Si dangling bond (backed by three Si) with B in place of the Si near the interface of nitrided SiO2 on Si(001), at a depth of 1.4 Å in the Si from interface 1 by HISS (remark: one site in one model; shallow levels aren't counted) -> thermodynamically stable charge state with the Fermi level at the Si valence band maximum 0.00 e, equilibrium charge state at EF = EC in Si -1 e